First-principles data

Ag2Sc2C(11-20) slab (space group R-3m, #166), 9.7 Å thick layer | MVS | work function: 2.88 eV